Crystal & Method & Remark & Reaction energy with each species adsorbed separately [eV] \\
\hline
CCHCH(C)O* → CCHCHO* + C* on Ru(0001) & r2SCAN+rVV10//rev-vdW-DF2 & not checked against measurements & -0.82 \\